Calculated properties

orthorhombic BeSeTeZn (Pmm2) was studied in DFT-PBEsol (remark: without LO-TO splitting), where its top optical phonon equals 489 cm⁻¹.

Within DFT-PBEsol, trigonal CInLaN₂O₂ (P3m1) (remark: without LO-TO splitting) is found to have a top optical phonon of 2076 cm⁻¹.

tetragonal Au₂KSbSe₄ (I4̄2m) was studied in rev-vdW-DF2 (remark: without LO-TO splitting), where its top optical phonon equals 172 cm⁻¹.

Within DFT-PBEsol, tetragonal BGa₄P₅ (I4̄m2) (remark: without LO-TO splitting) is found to have a top optical phonon of 627 cm⁻¹.

Within DFT-HSE06, monoclinic O₆SrW₂ (C2/m) (remark: without LO-TO splitting) is found to have a top optical phonon of 797 cm⁻¹.

Cu2Sb-type MnAlGe (P4/nmm) (at 10 GPa) was studied in PET-OMat-S (machine-learned potential) (remark: without LO-TO splitting), where its top optical phonon equals 371 cm⁻¹.

Within DFT-PBEsol, monoclinic CdPbSe₄Sn₂ (P2/m) (biaxial ε_∥ = +1.6%, (001) plane) (remark: without LO-TO splitting) is found to have a top optical phonon of 149 cm⁻¹.

Mg2GeSiN4 (I-4) was studied in r2SCAN+D3(BJ)-ATM (remark: without LO-TO splitting), where its top optical phonon equals 833 cm⁻¹.

Within DFT-r2SCAN, orthorhombic Cu₂SnTe₃ (Imm2) (+3% biaxial (010) strain at constant perpendicular cell length) (remark: without LO-TO splitting) is found to have a top optical phonon of 173 cm⁻¹.

Ba4P2ClBr (P2/m) was studied in DFT-PBEsol (remark: without LO-TO splitting), where its top optical phonon equals 229 cm⁻¹.

Within DFT-HSE06, HfSnO4 (I41/amd) (remark: without LO-TO splitting) is found to have a top optical phonon of 876 cm⁻¹.

trigonal ordered ZnS₀.₂₅Se₀.₇₅ (P3m1) (at p = 3 GPa) was studied in DFT-r2SCAN (remark: without LO-TO splitting), where its top optical phonon equals 332 cm⁻¹.